First-principles data

With PBEsol on HSE06 geometries, we obtain for the Si_C-Si_C complex in 4H-silicon carbide (P6_3mc, #186) (4H polytype, charge +1, spin 1/2, on the hexagonal site of C and the hexagonal site of C, about Cs symmetry, nucleus: Si with 3 C at 1.86 to 1.87 Å and 1 Si at 2.22 Å, 2.22 Å from the atom with the most spin, mean of 2 alike) a Voronoi spin population of the atom of 0.090 electrons.
Calculations on the Al_Hf-W_Hf complex in monoclinic hafnium oxide (P2_1/c, #14) (charge 0, spin 1/2, about C1 symmetry, nucleus: Hf with 7 O at 2.02 to 2.24 Å, 3.38 Å from the atom with the most spin) with PBEsol on HSE06 geometries yield a Voronoi spin population of the atom of 0.009 electrons.
Calculations on the Ga_Hf-Ti_Hf complex in HZO (HfZrO4) (Pc, #7) (polar orthorhombic phase, Hf and Zr in alternate (001) planes, charge 0, spin 1/2, about C1 symmetry, nucleus: Zr with 7 O at 2.03 to 2.25 Å, 2.18 Å from the atom with the most spin) with DD-PBE0 on HSE06 geometries (remark: a lower, rearranged state exists) yield a Voronoi spin population of the atom of -0.005 electrons.
Calculations on the Al_Si-Te_Si complex in diamond cubic silicon (charge 0, spin 1/2, about C3v symmetry, nucleus: Si with 4 Si at 2.36 Å, 4.26 Å from the atom with the most spin, mean of 3 alike) with DD-PBE0 on HSE06 geometries (remark: the cell is far too small for this state) yield a Voronoi spin population of the atom of 0.003 electrons.
Calculations on the Ca_Y-Ge_Y complex in C-type yttrium oxide (charge +1, spin 1/2, on the Y site with 6 O at a mean 2.28 Å and the Y site with 6 O at a mean 2.28 Å, about C1 symmetry, nucleus: Y with 6 O at 2.19 to 2.43 Å, 2.29 Å from the atom with the most spin) with DFT-HSE06 yield a Voronoi spin population of the atom of -0.007 electrons, a s-orbital spin population in the atom's PAW sphere of -0.001 electrons, a Np↑ − Np↓ in the atom's PAW sphere of -0.005 electrons, a d-projected spin magnetization within the atom's PAW sphere of -0.008 electrons and a f component of the site's PAW-sphere spin magnetisation of 0.001 electrons.
Calculations on the Ti_Ga-V_Ga complex in beta-gallium oxide (charge +1, spin 1/2, on the Ga site with 4 O at a mean 1.84 Å and the Ga site with 4 O at a mean 1.84 Å, about C2 symmetry, nucleus: Ti with 6 O at 1.86 to 2.05 Å, part of the defect, 3.67 Å from the atom with the most spin) with r²SCAN on HSE06 geometries (remark: the ground state is unsure; may be spin-contaminated) yield a Voronoi spin population of the atom of 0.024 electrons.
With DD-PBE0 on HSE06 geometries, we obtain for the Pd_Al defect in corundum (alumina) (charge -2, spin 1/2, about C1 symmetry, nucleus: Pd with 6 O at 2.07 to 2.43 Å, part of the defect and with the most spin) a Voronoi spin population of the atom of 0.811 electrons.